Simulation summary

crystal	symmetry	theory	remark	relative total energy (P6/mmm phase taken as zero) [meV/atom]
tungsten trisulfide (WS3)	P4/nmm	r²SCAN	doubtful: it includes the strain energy of another functional's geometry	-56.33